DFT results

Q: What does r2SCAN meta-GGA give for Ti4PbSiC2 in P-6m2?
A: The ρ_calc is 6.59 g cm⁻³, the energy above the convex hull of competing phases is 65 meV per atom, the E_coh per atom is 5.93 eV per atom and the DOS(EF) is 0.39 per eV per atom.

Task: estimate the r2SCAN meta-GGA result for HfNbMn3Fe in P63mc.
Answer: ρ_calc 9.50 g cm⁻³, energy above the convex hull of competing phases 56 meV per atom, E_coh per atom 4.61 eV per atom and DOS(EF) 0.91 per eV per atom

Q: What does r2SCAN meta-GGA give for ilmenite-type calcium metaplumbate?
A: The ρ_calc is 6.78 g cm⁻³, the energy above the convex hull of competing phases is -20 meV per atom and the E_coh per atom is 4.62 eV per atom.

Task: estimate the r²SCAN+rVV10 result for Cu2Ge2Te3 in P1.
Answer: ρ_calc 6.01 g cm⁻³, energy above the convex hull of competing phases 29 meV per atom and E_coh per atom 3.48 eV per atom

Task: estimate the r2SCAN meta-GGA result for MoO₆Zn₃ in #146.
Answer: ρ_calc 5.98 g cm⁻³, energy above the convex hull of competing phases 67 meV per atom and E_coh per atom 4.49 eV per atom

Q: What does r2SCAN meta-GGA give for Ir₃Mg₂MnNb₂ in #224?
A: The ρ_calc is 11.56 g cm⁻³, the energy above the convex hull of competing phases is 73 meV per atom, the E_coh per atom is 5.54 eV per atom and the DOS(EF) is 0.447 per eV per atom.

Task: estimate the r2SCAN meta-GGA result for Li3Fe4As4 in P4mm.
Answer: ρ_calc 4.93 g cm⁻³, energy above the convex hull of competing phases 26 meV per atom, E_coh per atom 3.57 eV per atom and DOS(EF) 0.18 per eV per atom

Q: What does r2SCAN meta-GGA give for O₆Pb₂ReTc in #74?
A: The ρ_calc is 9.37 g cm⁻³, the energy above the convex hull of competing phases is 19 meV per atom, the E_coh per atom is 5.13 eV per atom and the DOS(EF) is 0.16 per eV per atom.

Task: estimate the r²SCAN+rVV10 result for FrMgNdPo₃ in #63.
Answer: ρ_calc 6.78 g cm⁻³

Q: What does r2SCAN meta-GGA give for Ge₄HfMnNiZn₂ in #38?
A: The ρ_calc is 7.44 g cm⁻³, the energy above the convex hull of competing phases is 60 meV per atom, the E_coh per atom is 3.89 eV per atom and the DOS(EF) is 0.20 per eV per atom.

Q: What does r2SCAN meta-GGA give for Au₆Cd₉CoPd₂ in #12?
A: The ρ_calc is 12.55 g cm⁻³, the energy above the convex hull of competing phases is 57 meV per atom, the E_coh per atom is 2.60 eV per atom and the DOS(EF) is 0.29 per eV per atom.

Task: estimate the r2SCAN meta-GGA result for ilmenite-type silver antimonate.
Answer: ρ_calc 6.67 g cm⁻³, energy above the convex hull of competing phases 19 meV per atom and E_coh per atom 3.92 eV per atom